DFT results

We ran r²SCAN+rVV10 on a wurtzite Al₀.₆₇Sc₀.₃₃N(0001) capacitor with short-circuited Pt(111) electrodes (8 cation planes thick, ordered alloy with zigzag chains of the rarer cation, fcc Pt strained to fit the film, abrupt single-domain model, with Sc in place of all the outermost cations at its top interface, polarized toward the top interface) (remark: not checked against measurements) and found that its out-of-plane polarization ratio P_mid-film/P_bulk is 105 %.

When a wurtzite AlN(0001) capacitor with short-circuited Cr(001) electrodes (8 cation planes thick, bcc Cr strained to fit the film, abrupt single-domain model) is calculated with r²SCAN+rVV10 (remark: not checked against measurements), the out-of-plane polarization ratio P_mid-film/P_bulk is 100 %.

We ran r²SCAN+rVV10 on a ferroelectric o-phase (Pca21) ZrO₂ (001) layer between two grounded W (110) contacts (8 cation planes thick, bcc W strained to fit the film, abrupt single-domain model, polarization counted from cubic fluorite, with 1/2 O added for each outermost cation at its top interface, polarized away from the top interface) (remark: not checked against measurements) and found that its out-of-plane polarization ratio P_mid-film/P_bulk is 107 %.

When a shorted parallel-plate capacitor made of (0001)-oriented WZ Al₀.₆₇Sc₀.₃₃N and (111)-oriented, titanium-terminated TiN electrodes (8 cation planes thick, ordered alloy with zigzag chains of the rarer cation, rock-salt TiN strained to fit the film, single domain, with 1/3 O added for each outermost cation at its top interface, polarized toward the top interface) is calculated with r²SCAN+rVV10 (remark: not checked against measurements; the electrode is strained by up to 5.6%), the out-of-plane polarization ratio P_mid-film/P_bulk is 104 %.

We ran r²SCAN+rVV10 on a ferroelectric o-phase (Pca21) Hf₀.₅Zr₀.₅O₂ (001) layer between two grounded Mo (110) contacts (8 cation planes thick, ordered alloy, bcc Mo strained to fit the film, abrupt single-domain model, polarization counted from cubic fluorite, with Sc in place of all the outermost cations and 1/2 O removed for each outermost cation at its top interface, polarized away from the top interface) (remark: not checked against measurements) and found that its out-of-plane polarization ratio P_mid-film/P_bulk is 81 %.

We ran r²SCAN+rVV10 on a shorted MIM structure of (001)-oriented P4mm PbTiO₃ with (110)-oriented, oxygen-terminated IrO₂ plates (11 cation planes thick, ending in TiO2, rutile IrO2 strained to fit the film, abrupt single-domain model) (remark: not checked against measurements; an electrode reconstructed; a band edge is near the Fermi level in r2SCAN+rVV10, so carriers may spill into the film) and found that its out-of-plane polarization ratio P_mid-film/P_bulk is 87 %.

We ran r²SCAN+rVV10 on a ferroelectric o-phase (Pca21) Hf₀.₅Zr₀.₅O₂ (111) layer between two grounded Ru (0001) contacts (6 cation planes thick, ordered alloy, hcp Ru strained to fit the film, abrupt single-domain model, polarization counted from cubic fluorite, with Al in place of the metal of the electrode's first plane at its top interface, polarized toward the top interface) (remark: not checked against measurements) and found that its out-of-plane polarization ratio P_mid-film/P_bulk is 90 %.

When a (001)-oriented ferroelectric PbTiO₃ film (P4mm) sandwiched between short-circuited ruthenium-terminated RuAl(001) electrodes (16 cation planes thick, ending in TiO2 below and PbO above, CsCl-type RuAl strained to fit the film, abrupt single-domain model, polarized toward the top interface) is calculated with r²SCAN+rVV10 (remark: not checked against measurements; the electrode is strained by up to 8.0%), the out-of-plane polarization ratio P_mid-film/P_bulk is 98 %.

We ran r²SCAN+rVV10 on a shorted capacitor of polar (Pca21) Hf0.5Zr0.5O2 (001) between RuAl(110) electrodes (8 cation planes thick, ordered alloy, CsCl-type RuAl strained to fit the film, abrupt single-domain model, polarization counted from cubic fluorite, with 1/2 O added and 1/2 H added for each outermost cation at its top interface, polarized away from the top interface) (remark: not checked against measurements) and found that its out-of-plane polarization ratio P_mid-film/P_bulk is 101 %.